Calculated properties

Within HSE06, the Al–N complex (Al_Hf–N_O) in ordered Hf0.5Zr0.5O2 (Pc, No. 7) (polar orthorhombic phase, Hf and Zr in alternate (001) planes, charge +3, spin 1/2, on the O site with 2 Hf and 1 Zr at a mean 2.11 Å, about C1 symmetry, nucleus: O with 1 Al at 1.89 Å, 1 Hf at 2.15 Å and 2 Zr at 2.23 to 2.28 Å, 2.61 Å from the atom with the most spin) is found to have a principal ¹⁷O hyperfine value (smallest in size) of 1.03 MHz, a principal ¹⁷O hyperfine value (middle in size) of 1.26 MHz, a principal ¹⁷O hyperfine value (largest in size) of -4.75 MHz and a core-polarization part of the isotropic ¹⁷O hyperfine coupling of 1.27 MHz.
Within HSE06, Tc on Ti's site in rutile TiO2 (P42/mnm) (charge -1, spin 1, about D2h symmetry, nucleus: Tc with 6 O at 2.00 to 2.05 Å, part of the defect and with the most spin) is found to have a net spin on the atom (in its Voronoi cell) of 1.680 electrons, a net s spin on the atom (in its PAW sphere) of 0.006 electrons, a net p spin on the atom (in its PAW sphere) of 0.005 electrons, a net d spin on the atom (in its PAW sphere) of 1.596 electrons and a net f spin on the atom (in its PAW sphere) of 0.001 electrons.
the cleavage of adsorbed N2H4 into 2 surface-bound NH2 fragments on the (211) surface of iridium already carrying 1.6 acetylacetonate groups per square nanometer (1.82 nm² cell, acac: acetylacetonate) was studied in RPBE//rev-vdW-DF2 (remark: the layer has a lower arrangement that the search missed; the layer rearranges into a higher form than its reference, and a lower one may exist; the search may have missed a lower arrangement of the layer; the clean surface's cell may differ in width), where its energy of the transition state less that on the clean surface, both relative to the gas equals -0.12 eV.
a substrate-free GeO2 film (tetragonal rutile, P42/mnm) with (110) orientation and 4 layers of cations (2×1 cell, 1 × (O → 2 Cl) on each face, 36 Å² cell) was studied in r²SCAN+rVV10 (remark: not checked against measurements), where its mean cation Bader charge in cation layer 1 (counted from the surface, mean of both faces) equals 2.48 e and its mean cation Bader charge in cation layer 2 (counted from the surface, mean of both faces) equals 2.59 e.
gaseous FeBr(CO)4 (name: bromotetracarbonyliron) was studied in binary-encounter-Bethe (BEB) theory on G0W0 levels//ωB97X-D3(BJ) (remark: not checked against measurements), where its peak total electron-impact ionization cross section equals 19.3 Å² and its electron energy at the peak of the ionization cross section equals 92 eV.
The recoil ejection of Br from the surface of clean Si(100)-p(2×2) buckled-dimer surface after addition of 8.5 Br atoms per nm² (outward normal impulse on an outermost bromine atom bound to 1 surface silicon atom, recoil energy 3.668 eV, one trajectory in a 1.18 nm² simulation cell at 0 K) was studied in r²SCAN molecular dynamics, where its gain in potential energy (at 356.63 fs) equals 2.43 eV and its gain in potential energy (at 436.13 fs) equals 2.15 eV.
Within HSE06, the Fe–S complex (Fe_Ga–S_O) in β-gallium oxide (charge +2, spin 5/2, on the O site with 3 Ga at a mean 1.91 Å and the Ga site with 6 O at a mean 2.00 Å, about C1 symmetry, nucleus: S with 1 O at 1.67 Å, 2 Ga at 2.25 to 2.37 Å and 1 Fe at 2.63 Å, part of the defect, 2.63 Å from the atom with the most spin) is found to have a quadrupole coupling eQVzz/h of ³³S of -55.0 MHz, a field-gradient asymmetry η of 0.23, a net spin on the atom (in its Voronoi cell) of 0.051 electrons, a net s spin on the atom (in its PAW sphere) of 0.012 electrons, a net p spin on the atom (in its PAW sphere) of 0.032 electrons and a net d spin on the atom (in its PAW sphere) of -0.001 electrons.
zinc blende AlN with Ga on 8.33% of the cation sites and La on 8.33% of the cation sites (stress-free, one quasi-random Al40Ga4La4N48 cell) was studied in PBEsol (remark: not checked against measurements), where its energy relative to the wurtzite phase equals 42.9 meV per formula unit.
Within r²SCAN+rVV10, aluminum-doped HfO2, monoclinic P21/c polymorph, 12.5% cation-site substitution, 3.12% of O sites vacant as compensation (lattice-matched to the polar phase's (111) plane under -2% biaxial strain, own minimum-energy orientation, cation disorder from a single Hf28Al4O62 SQS) (remark: not checked against measurements; a more distorted form of the stress-free polar phase is lower) is found to have an energy relative to the polar Pca21 film of -53.9 meV per formula unit.
the reaction AlH(CH3)2Cl* → AlH(CH3)2* + Cl* on Al/Ru-terminated RuAl(110) was studied in optB88-vdW//rev-vdW-DF2 (remark: this method puts whole depositions too far uphill), where its reaction energy (each species adsorbed separately) equals -0.49 eV.
Within DD-r²SCAN, the C–S complex (C_O–S_O) in baddeleyite-type hafnium oxide (energetically preferred configuration in each charge state) (remark: the supercell may bias an open shell's anisotropy; not checked against measurements) is found to have a slope of the formation energy with tensile biaxial strain in the (001) plane (charge +1, Fermi level at the valence band top) of -252 meV/% and a slope of the formation energy with tensile strain under uniaxial stress along [100] (charge +1, Fermi level at the valence band top) of -38 meV/%.
GB diffusion of Ag in the Σ5 (310)[001] symmetric tilt GB of fcc Rh was studied in r2SCAN (remark: this method missed its lab check; may depend on the cell's width), where its migration barrier of the Ag interstitial or interstitialcy (along [001]) equals 1.05 eV and its migration barrier of the Ag interstitial or interstitialcy (along [1-30]) equals 1.17 eV.
an O vacancy near the interface of SiO2 on Si0.75Ge0.25(001) strained to Si (5.7 Å into the amorphous SiO2 from interface 1, total charge 0, reaction: Si-Si + HCl → Si-Cl + H-Si) was studied in HSE06 (remark: one path at one site in one model; an end point may not be fully relaxed; may include a change elsewhere in the stack; not checked against measurements), where its energy of the final state relative to the neutral site alone and HCl in the gas equals -1.10 eV.
monoclinic Ni3Sn4 (C2/m, No. 12) (Ni3Sn4-type structure, axes b < c < a, β = 105°, in shear on (010) along [001], other stresses relaxed) was studied in r2SCAN, where its strain energy (at 1.4% shear strain) equals 0.7 meV/atom, its strain energy (at 3.5% shear strain) equals 4.1 meV/atom, its strain energy (at 7% shear strain) equals 15.9 meV/atom, its strain energy (at 10.5% shear strain) equals 34.9 meV/atom, its strain energy (at 14% shear strain) equals 60.1 meV/atom and its strain energy (at 17.5% shear strain) equals 89.9 meV/atom.
The Y–vacancy complex (Y_Al–Va_O) in alpha-alumina (R-3c, No. 167) (charge -1, spin 1/2, about C1 symmetry, nucleus: O with 3 Al at 1.80 to 1.92 Å and 1 Y at 2.27 Å, 2.27 Å from the atom with the most spin) was studied in HSE06, where its net p spin on the atom (in its PAW sphere) equals 0.016 electrons.
Within LAK on r²SCAN geometries, a Zn atom (bonded to 4 O at 1.91 to 2.04 Å) in non-crystalline Ga-Zn oxide of metal composition Ga:Zn = 1:5 (defect-free, melt-quenched sample 4) (remark: such values missed their lab check; a learned potential made the glass) is found to have a quadrupole coupling C_Q of ⁶⁷Zn of 22.8 MHz.
An In atom (bonded to 5 O; 2.65 Å from the defect) at interstitial H (charge +1; as a hydroxyl; nearest metals Zn at 2.4 Å, In at 2.6 Å, In at 2.7 Å, In at 2.8 Å and Zn at 2.8 Å) in non-crystalline In-Zn oxide of metal composition In:Zn = 5:1 was studied in r2SCAN (remark: not checked against measurements; a learned potential made the glass; without the cell's charged background, about 0.2 eV higher per unit of positive charge; with the core hole its sign may differ), where its initial-state In 1s binding-energy shift (relative to its element's mean in the defect-free film) equals 0.35 eV and its initial-state In 1s binding-energy shift (relative to the same atom without the defect) equals -0.02 eV.
Within r²SCAN on HSE06 geometries, W on Al's site in wurtzite AlN (P63mc) (charge 0, spin 3/2, about Cs symmetry, nucleus: Al with 4 N at 1.87 to 1.90 Å, 3.1 Å from the atom with the most spin, mean of 2 alike) (remark: the ground state is unsure; the isotropic part lacks core polarization) is found to have an isotropic ²⁷Al hyperfine coupling a of 9.26 MHz and an axial ²⁷Al hyperfine coupling b (A∥ = a + 2b) of 0.76 MHz.
Within r2SCAN, a Ga atom (bonded to 4 O; 2.36 Å from the defect) at interstitial H (charge -1; as a hydroxyl; nearest metals Ga at 2.4 Å, Ga at 2.6 Å, Ga at 2.7 Å, Ga at 2.7 Å and Ga at 2.8 Å) in non-crystalline In-Ga oxide of metal composition In:Ga = 1:5 (remark: such values missed their lab check; a learned potential made the glass; metals trap two of the electrons, and in HSE06 such forms are almost never as stable as charge +1) is found to have a quadrupole coupling C_Q of ⁷¹Ga of -14.6 MHz and a field-gradient asymmetry η of 0.78.
Within r²SCAN+rVV10, a C atom (bonded to 3 H and Ga; C-Ga 2.00 Å; one of 2 alike) of intact adsorbed GaMe3 on hydroxylated m-ZrO2(-111) at a bridging OH coverage of 4.5 nm⁻² (adsorption density 0.75 nm⁻²) (remark: a bond of the surface opens) is found to have a shortest bond length C-H of 1.09 Å, a longest bond length C-H of 1.10 Å and a height above the adsorbate-free surface's top heavy atom of 1.4 Å.
Within r2SCAN, a Zn atom (bonded to 4 O and 1 H; to 4 O without the defect; 1.83 Å from the defect) at an O vacancy holding one H (charge -1; as H on metal; the missing O was bonded to 1 In, 1 Ga and 1 Zn; nearest metals Zn at 1.9 Å, Ga at 1.9 Å, In at 2.2 Å, Ga at 3.2 Å and In at 3.7 Å) in amorphous In-Ga-Zn oxide (In:Ga:Zn = 3:2:1) (remark: not checked against measurements; a learned potential made the glass; metals trap two of the electrons, and in HSE06 such forms are almost never as stable as charge +1; without the cell's charged background, about 0.2 eV higher per unit of positive charge; with the core hole its sign may differ) is found to have an initial-state Zn 1s binding-energy shift (relative to its element's mean in the defect-free film) of 0.57 eV and an initial-state Zn 1s binding-energy shift (relative to the same atom without the defect) of 0.25 eV.
Cd on Al's site in YAG (Y3Al5O12) (Ia-3d) (on the 16a site with 6 O neighbours at a mean 1.92 Å) was studied in r2SCAN, where its unpaired electrons (charge 0) equals 1 and its unpaired electrons (charge -1) equals 0.0.
Within a mean-field microkinetic model on rev-vdW-DF2 (worse than guessing on published processes), NiSi2 grown by thermal ALD on Si-terminated NiSi2(111) with the pulse sequence (EtCp)2Ni → SiH3CH3 (doses: 10 Pa for 2 s then 100 Pa for 10 s, with 5 s purges) (remark: this model missed its lab check; growth from the precursor alone may be false; the model has no sink for the precursor's carbon, so any that stays limits growth; saturation is unsure, as dense layers rebuild the surface; no growth of NiSi2, with solid C favoured; that may be false, as this functional puts deposition too far uphill; a gap in growth may be false, as a full layer can jam in the model) is found to have a net Ni growth per cycle (200 °C) of 0.00 atoms/nm² and a net Si growth per cycle (200 °C) of 0.00 atoms/nm².
An O atom (bonded to 4 In; 2.71 Å from the defect) at interstitial H (charge +1; as a hydroxyl; nearest metals In at 2.4 Å, In at 2.4 Å, In at 2.8 Å, In at 2.9 Å and In at 2.9 Å) in non-crystalline In-Ga oxide of metal composition In:Ga = 3:1 was studied in r2SCAN (remark: such values missed their lab check; a learned potential made the glass), where its quadrupole coupling C_Q of ¹⁷O equals 1.52 MHz and its field-gradient asymmetry η equals 0.18.